crystal & case & theory & remark & result \\
\hline
amorphous SiO2 with 4.1 OH per nm² & reaction O-H* + HfCp(NMe2)3 → O-Hf(C5H5)(NMe2)2* + HNMe2 (HfCp(NMe2)3 = (cyclopentadienyl)tris(dimethylamido)hafnium) at a full inhibitor layer of butyltrihydroxysilane (bound by Si(nBu)(OH)3 + H* → SiC4H11O2* + H2O; 2.8 per nm²), less one molecule per cell,, 1.45 nm² cell & r²SCAN+rVV10 & one patch of a glass that a learned potential made; the slab has a lower form & Bader charge of the reacting O atom at the transition state -1.59 e; Bader charge of the reacting H atom at the transition state 0.47 e; Bader charge of the reacting Hf atom at the transition state 2.38 e; Bader charge of the reacting N atom at the transition state -1.19 e \\
amorphous Al₂O₃ with 7.2 OH/nm² & reaction Ru(cymene)(chd) → Ru(cymene)* + chd (Ru(cymene)(chd) = (1,3-cyclohexadiene)(p-cymene)ruthenium), A = 1.11 nm² per cell & r²SCAN+rVV10 & crowded by its periodic images; one patch of a glass that a learned potential made; the saddle may be that of another motion; the slab has a lower form & Bader charge of the reacting O atom at the transition state -1.44 e; Bader charge of the reacting Ru atom at the transition state 0.73 e \\